## TaTiSr<sub>2</sub>O<sub>6</sub> in P4/mmm, No. 123, +1.5% uniaxial strain along [100]
WC results
density of electronic states g(E) within roughly 0.2 eV on either side of the Fermi level: 0.202 states/eV per atom
ΔE vs. the undeformed cell: 2.874 meV per atom
uniaxial stress (tension positive): 4.799 GPa

## Pd3Te in Fm-3m
r2SCAN results
density of electronic states g(E) within roughly 0.2 eV on either side of the Fermi level: 0.431 states/eV per atom
average Fermi velocity: 7.142 10⁵ m/s